{"formula": "(010)-oriented Zr₄CrN₅ surface", "sg": "Immm", "case": "film thickness 4.5 Å", "xc": "DFT (PBEsol)", "average distance from each atom to its closest neighbor [Å]": 2.156, "film thickness t from the outermost nuclear positions [Å]": 2.945, "shortest interatomic contact [Å]": 2.133}